Simulation summary

With ωB97M-V//ωB97X-D3(BJ), we obtain for gaseous RuOCl2 (name: dichlorooxoruthenium) (remark: not checked against measurements; a ground state's spin is unsure) a vertical ionization energy of 10.07 eV, an adiabatic ionization energy of 9.99 eV, a vertical electron affinity of 2.78 eV and an adiabatic electron affinity of 3.11 eV.
With PBE0-D3(BJ)//ωB97X-D3(BJ), we obtain for gaseous Zn(nPr) (name: propylzinc) (remark: not checked against measurements) a vertical ionization energy of 6.97 eV, an adiabatic ionization energy of 6.85 eV, a vertical electron affinity of 0.60 eV, an adiabatic electron affinity of 0.76 eV and an anion vertical detachment energy of 0.79 eV.